[rev-vdW-DF2] SiCH3 adsorbed on Ni(111): net Bader charge on the adsorbate = 0.67 e, work function change on adsorption (one adsorbate per 0.85 nm²) = -0.75 eV, highest harmonic wavenumber of the adsorbate = 3030 cm-1
[rev-vdW-DF2] CCC adsorbate on Mo3Si(110), Si-terminated: net Bader charge on the adsorbate = -2.20 e, work function change on adsorption (one adsorbate per 1.35 nm²) = 0.06 eV, highest harmonic wavenumber of the adsorbate = 1716 cm-1
[r2SCAN+rVV10] PCl3 on clean Ir(111), adsorbed without dissociation, 0.98/nm² (remark: at best metastable, as a reacted form is lower in r2SCAN+rVV10): net Bader charge on the adsorbate = 0.16 e, work function change on adsorption = -0.46 eV
[r2SCAN+rVV10] Si(nPr)(OMe)3 adsorbed on amorphous SiO2 with 2.1 OSiMe3 and 2.1 OH per nm², coverage 0.69 per nm², intact (remark: one small patch, and a learned potential made the glass; the surface is metastable, as it has a lower form): net Bader charge on the adsorbate = 0.02 e, vacuum level shift on adsorption = -0.27 eV
[rev-vdW-DF2] CH3NCH2CH adsorbed on the Ni/Si-terminated NiSi(111) surface: net Bader charge on the adsorbate = -1.89 e, work function change on adsorption (one adsorbate per 1.16 nm²) = -0.59 eV, highest harmonic wavenumber of the adsorbate = 2998 cm-1
[r2SCAN+rVV10] HCOOH adsorbed on Ru(0001), with a quarter layer of O in hcp hollows (2×2), coverage 0.99 per nm², intact: net Bader charge on the adsorbate = 0.02 e, work function change on adsorption = -0.61 eV
[rev-vdW-DF2] Ti(CH3CH(CH3)O)4(NH2) adsorbed on N/Ti-terminated TiN(100): net Bader charge on the adsorbate = -1.05 e, work function change on adsorption (one adsorbate per 1.34 nm²) = -0.29 eV, highest harmonic wavenumber of the adsorbate = 3454 cm-1
[rev-vdW-DF2] MoOCl3 on Mo(110) with 5.3 preadsorbed Cl atoms per nm², surface cell area 1.12 nm² (remark: the layer rearranges into a higher form than its reference, and a lower one may exist; it may split as it lands): net Bader charge on the adsorbate = -1.65 e, work function change on adsorption = 0.21 eV, highest harmonic wavenumber of the adsorbate = 517 cm-1
[r2SCAN+rVV10] SiH2(NHtBu)2 adsorbed on bare C54-TiSi2(001), adsorbed without dissociation, 0.64/nm² (remark: the thin slab distorts; the surface is metastable, as it has a lower form; at best metastable, as a reacted form is lower in r2SCAN+rVV10): net Bader charge on the adsorbate = -0.74 e, work function change on adsorption = -0.72 eV
[r2SCAN+rVV10] Co(acac)2 adsorbed on hydroxylated α-Al2O3(0001), with 15.3 bridging OH per nm², coverage 0.73 per nm², intact: net Bader charge on the adsorbate = -0.04 e, vacuum level shift on adsorption = 0.03 eV, magnitude of the adsorbate's Hirshfeld spin moment = 2.93 μB
[rev-vdW-DF2] cyclo[C(CCH)CCHCHCH](ads) on Rh(211): net Bader charge on the adsorbate = -0.70 e, work function change on adsorption (one adsorbate per 1.07 nm²) = -0.59 eV, highest harmonic wavenumber of the adsorbate = 3091 cm-1
[rev-vdW-DF2] AlH(Me-amd) adsorbed on Al/Ir-terminated IrAl(110), Me-amd: N,N'-dimethylacetamidinate (remark: a bond is so stretched that an adsorbate may be little more than its pieces): net Bader charge on the adsorbate = 1.12 e, work function change on adsorption (one adsorbate per 1.02 nm²) = -1.71 eV, highest harmonic wavenumber of the adsorbate = 3059 cm-1
[rev-vdW-DF2] C adsorbed on the Al-terminated γ-TiAl(110) surface: net Bader charge on the adsorbate = -2.17 e, work function change on adsorption (one adsorbate per 1.37 nm²) = -0.03 eV, highest harmonic wavenumber of the adsorbate = 596 cm-1
[rev-vdW-DF2] Ti(N(CH3)2)2Cp adsorbed on Si-terminated TiSi(210) (axes b < c < a): net Bader charge on the adsorbate = -0.08 e, work function change on adsorption (one adsorbate per 1.95 nm²) = -0.74 eV, highest harmonic wavenumber of the adsorbate = 3165 cm-1
[r2SCAN+rVV10] SiH2(NEt2)2 adsorbed on Si(100)-(2×1), with one F on each dimer atom, adsorbed without dissociation, 0.42/nm²: net Bader charge on the adsorbate = 0.11 e, vacuum level shift on adsorption = -0.37 eV
[r2SCAN+rVV10] Ti(NMe2)4 adsorbed on bare cubic TaN(100), distorted, coverage 0.65 per nm², intact (remark: partly dissociated, with a bond stretched by over 18%; the thin slab distorts; the surface is metastable, as it has a lower form): net Bader charge on the adsorbate = -0.58 e, work function change on adsorption = -0.57 eV, magnitude of the adsorbate's Hirshfeld spin moment = 0.60 μB
[rev-vdW-DF2] SiI3 adsorbed on Ru/Si-terminated CsCl-type RuSi(110): net Bader charge on the adsorbate = 0.00 e, work function change on adsorption (one adsorbate per 0.97 nm²) = -0.23 eV, highest harmonic wavenumber of the adsorbate = 399 cm-1
[rev-vdW-DF2] Al(N(CH3)2)3F on Al-terminated RuAl(100): net Bader charge on the adsorbate = -1.24 e, work function change on adsorption (one adsorbate per 1.61 nm²) = -0.21 eV, highest harmonic wavenumber of the adsorbate = 3043 cm-1
[rev-vdW-DF2] Mo(PF3)2 adsorbed on Mo/N-terminated β-Mo2N(001) (remark: some starts fell apart, so it may be short-lived): net Bader charge on the adsorbate = -0.78 e, work function change on adsorption (one adsorbate per 1.08 nm²) = 0.66 eV, highest harmonic wavenumber of the adsorbate = 793 cm-1
[rev-vdW-DF2] MoHCp adsorbed on Si-terminated tetragonal MoSi2(112): net Bader charge on the adsorbate = 0.07 e, work function change on adsorption (one adsorbate per 1.24 nm²) = -0.71 eV, highest harmonic wavenumber of the adsorbate = 3148 cm-1
[rev-vdW-DF2] atomic Cu adsorbed on Al-terminated θ-CuAl2(001) precovered with 2.7 Al per nm², surface cell area 1.46 nm²: net Bader charge on the adsorbate = -1.38 e, work function change on adsorption = -0.03 eV, highest harmonic wavenumber of the adsorbate = 173 cm-1
[r2SCAN+rVV10] Hf(NMe2)4 adsorbed on hydroxylated monoclinic HfO2(001), with 7.6 bridging OH per nm², adsorbed without dissociation, 0.95/nm² (remark: at best metastable, as a reacted form is lower in r2SCAN+rVV10): net Bader charge on the adsorbate = 0.12 e, vacuum level shift on adsorption = -0.57 eV
[r2SCAN+rVV10] adsorbed SiCl2 on the hydroxylated (-111) surface of monoclinic ZrO2, with 4.5 bridging OH groups per nm², adsorbed without dissociation, 0.75/nm² (remark: a bond of the surface opens): net Bader charge on the adsorbate = 0.31 e, vacuum level shift on adsorption = 0.84 eV
[rev-vdW-DF2] SiN(CH3)2 adsorbed on the Si/Ti-terminated Ti5Si3(0001) surface (remark: the program warned about an electronic state): net Bader charge on the adsorbate = -0.64 e, work function change on adsorption (one adsorbate per 1.44 nm²) = -0.41 eV, highest harmonic wavenumber of the adsorbate = 3027 cm-1
[rev-vdW-DF2] Hf(MeCp)(NH) adsorbed on Hf/N-terminated HfN(100): net Bader charge on the adsorbate = -0.44 e, work function change on adsorption (one adsorbate per 1.03 nm²) = 0.28 eV, highest harmonic wavenumber of the adsorbate = 3440 cm-1
[rev-vdW-DF2] CHCCHCC adsorbed on the ScSi (010) face terminated by scandium and silicon (c axis shortest, b axis longest): net Bader charge on the adsorbate = -2.61 e, work function change on adsorption (one adsorbate per 1.16 nm²) = 0.65 eV, highest harmonic wavenumber of the adsorbate = 2953 cm-1
[r2SCAN+rVV10] ZnEt2 adsorbed on fluorinated anatase TiO2(101), with 5.2 terminal F and 5.2 bridging F per nm², adsorbed without dissociation, 0.86/nm² (remark: the gap nearly closes, so it's sensitive to the cell and method): net Bader charge on the adsorbate = 0.90 e, vacuum level shift on adsorption = -1.63 eV, magnitude of the adsorbate's Hirshfeld spin moment = 1.01 μB
[r2SCAN+rVV10] WOCl4 adsorbed on bare W(110), coverage 0.88 per nm², intact (remark: partly dissociated, with a bond stretched by over 18%; at best metastable, as a reacted form is lower in r2SCAN+rVV10): net Bader charge on the adsorbate = -1.97 e, work function change on adsorption = 0.29 eV
[r2SCAN+rVV10] adsorbed SiCl4 on bare amorphous InGaZnO4, adsorbed without dissociation, 0.86/nm² (remark: one small patch, and a learned potential made the glass; at best metastable, as a reacted form is lower in r2SCAN+rVV10): net Bader charge on the adsorbate = 0.11 e, vacuum level shift on adsorption = 0.37 eV
[r2SCAN+rVV10] GaMe3 adsorbed on Co(0001), with a full layer of H in fcc hollows, coverage 1.19 per nm², intact: net Bader charge on the adsorbate = -0.03 e, work function change on adsorption = 0.05 eV, magnitude of the adsorbate's Hirshfeld spin moment = 0.00 μB
[rev-vdW-DF2] Al(CH3CH(CH2)CH3)3I on Al/Sc-terminated Al3Sc(111) (remark: an adsorbate has partly split): net Bader charge on the adsorbate = -0.85 e, work function change on adsorption (one adsorbate per 2.03 nm²) = -0.07 eV, highest harmonic wavenumber of the adsorbate = 3004 cm-1